We ran HSE12s on Ti2Co2SiGe (Pm) (Pm order with 58% unlike pairs) (remark: doubtful: it includes the strain energy of another functional's geometry) and found that its relative energy vs. the Pmc21 ordering with 25% heteroatomic pairs is -1.663 meV/atom.